First-principles data

[r2SCAN+rVV10 with HSE06 band edges + a hydrogenic model with r2SCAN's band mass] Al2SbAs [P-4m2], I on As's site, an ordered alloy, in the growth that favours it most, with chemical potentials relative to the elements of -1.06 eV for I and -1.22 eV for As (remark: not converged with the cell's size; not checked against measurements): formation energy with Fermi level at valence band top (charge +1) = 1.37 eV, formation energy with Fermi level at valence band top (charge 0) = 2.68 eV
[r2SCAN with HSE06 band edges] ordered Hf0.5Zr0.5O2 [#2], Mn at the Hf position (Mn_Hf), ordered phase of the alloy, optimal growth conditions for incorporation, chemical potentials of -4 eV (Mn) and -9.21 eV (Hf) relative to their elemental references (remark: not converged with the cell's size; not checked against measurements): formation energy with Fermi level at valence band top (charge +2) = 0.23 eV
[r2SCAN+rVV10 with HSE06 band edges] ordered Ga0.5Al0.5Sb [#115], Ge at the Ga position (Ge_Ga), ordered phase of the alloy, optimal growth conditions for incorporation, chemical potentials of 0 eV (Ge) and -0.41 eV (Ga) relative to their elemental references (remark: not converged with the cell's size; not checked against measurements): formation energy with Fermi level at valence band top (charge 0) = 1.01 eV
[r2SCAN with HSE06 band edges] rhombohedral barium titanate, Ta at the Ti position (Ta_Ti), best-case growth conditions for incorporation, μ_Ta = 0 eV and μ_Ti = -0.67 eV with the elemental standard states as zero (remark: not checked against measurements): formation energy with Fermi level at valence band top (charge +1) = -3.43 eV, formation energy with Fermi level in mid gap = -1.45 eV
[HSE06 hybrid DFT] 2H-molybdenum ditelluride, Be at the Mo position (Be_Mo), chemical potentials referenced to the elemental phases (remark: not converged with the cell's size; a hybrid suits this metal reservoir poorly; not checked against measurements): formation energy with Fermi level at valence band top (charge 0) = 3.00 eV
[r2SCAN with HSE06 band edges] ordered In0.25Al0.75P [#215], Sn at the P position (Sn_P), ordered phase of the alloy, optimal growth conditions for incorporation, chemical potentials of 0 eV (Sn) and -0.76 eV (P) relative to their elemental references (remark: an unsure finite-size correction; not checked against measurements): formation energy with Fermi level at valence band top (charge +3) = 1.94 eV
[r2SCAN with HSE06 band edges] cubic Y2O3 [Ia-3], Ru on Y's site, on the 8a site with 6 O neighbours at a mean 2.28 Å, in the growth that favours it most, with chemical potentials relative to the elements of 0 eV for Ru and -6.74 eV for Y (remark: an unsure finite-size correction; not checked against measurements): formation energy with Fermi level at valence band top (charge +4) = -3.79 eV, formation energy with Fermi level at valence band top (charge -4) = 21.32 eV
[r2SCAN with HSE06 band edges] ordered AlSb0.125As0.875 [#216], F at the As position (F_As), ordered alloy, Wyckoff 24g, coordinated by 4 Al at an average distance of 2.47 Å, most favourable growth limit, chemical potentials relative to the elemental phases of -5.17 eV (F) and -1.25 eV (As) (remark: not checked against measurements): formation energy with Fermi level at valence band top (charge +2) = 1.12 eV, formation energy with Fermi level at valence band top (charge +1) = 1.92 eV, formation energy with Fermi level at valence band top (charge 0) = 2.35 eV, formation energy with Fermi level at valence band top (charge -1) = 4.26 eV, formation energy with Fermi level at valence band top (charge -2) = 6.04 eV, formation energy with Fermi level in mid gap = 2.35 eV